Simulation summary

At the DFT-r2SCAN level, molybdenum ditelluride monolayer with a Hf0.7Si0.3O2 overlayer (remark: a learned potential made the glass; this method failed its lab check) shows a gate insulator density ρ_ins of 6.655 g/cm3 and an insulator's high-frequency relative permittivity ε∞ of 3.374.
According to r2SCAN with HSE06 band edges, the hafnium silicate/crystalline Nb3Zr interface, interfacial oxygen 4.5 nm⁻² (remark: a learned potential made the glass; doubtful) has a Schottky barrier Φp of 4.734 eV.
At the r2SCAN+rVV10 with HSE06 band edges level, sodium tantalate (120) covered by tin(100) shows a Schottky barrier Φn of -0.09 eV.
At the r2SCAN+rVV10 level, tellurium dioxide (100) covered by copper(111) (remark: this method failed a lab check: a work of adhesion's change between two substrates) shows a work of separation (WoS) of 0.61 J/m^2, a Wad (capped at 2γ_metal) of 0.61 J/m^2 and a contact angle of 132 deg.
At the DFT-r2SCAN level, tungsten diselenide monolayer with a Si2Y2O7 overlayer (remark: a learned potential made the glass; this method failed its lab check) shows a gate insulator density ρ_ins of 3.715 g/cm3 and an insulator's high-frequency relative permittivity ε∞ of 2.924.
At the DFT-r2SCAN level, palladium ditelluride deposited on 3C-SiC(001) shows an interfacial energy of 1.32 J/m^2.
According to DFT-HSE06, abrupt SiO2/Si(110) interface containing interstitial chlorine (1.59×10¹⁴ cm⁻²) (remark: another sort of site lies lower; a nearly equal site gives another shift; a lone dopant may differ; an idealized interface; this method failed its lab check) has an energy of segregation from the silicon interior to the interface of -2.01 eV and a ΔV_dopant (electron energy, SiO2 − Si) of 0.27 eV.
According to r2SCAN+rVV10, tetragonal tungsten disilicide (110) on trigonal SrMg2As2(0001) has a shortest film–substrate distance of 2.55 Å and an interface dipole barrier of 1.57 eV.
At the r2SCAN+rVV10 level, rhombohedral Y6WO12(01-12) on tetragonal scandium vanadate (110) shows a work of interfacial separation of 1.60 J/m^2, a shortest film–substrate distance of 2.00 Å and an interface dipole barrier of -2.07 eV.
At the r2SCAN+rVV10 level, yttrium diboride (10−11) covered by beryllium(0001) shows a work of separation (WoS) of 2.50 J/m^2, a Wad (capped at 2γ_metal) of 2.50 J/m^2, a contact angle of 75 deg and an interfacial distance of 1.91 Å.
According to DFT-r2SCAN, vanadium phosphide deposited on α-Ga2O3(0001) has an interfacial energy of -0.11 J/m^2.
According to r2SCAN with hybrid band edges, silicon with a La0.7Si0.3O1.65 overlayer (remark: a learned potential made the glass; this method failed its lab check) has an electron barrier from the semiconductor into the insulator of 2.28 eV and a hole barrier from the semiconductor into the insulator of 2.641 eV.